Calculated properties

DFT-r2SCAN predicts that Ca2AlNbO6 in #225 (remark: doubtful) has a reciprocal of the direction-averaged inverse hole effective mass of 1.153 m0.
DFT-HSE06 predicts that SiGe8C in #160 has a formation energy per atom of 0.3 eV/atom.
DFT-r2SCAN gives zinc-blende BeS in #216 a computed bandgap energy of 3.6 eV. When it is measured, the band gap is 5.5 eV.
B3LYP predicts that MoN2 in #194 (at p = 5 GPa) has a computed bandgap energy of 2.1 eV.